Calculated properties

formula & space group & theory & average volume per atom [Å³ per atom] \\
\hline
Tl₅Se₂Br & No. 140 & r2SCAN+rVV10 & 30 \\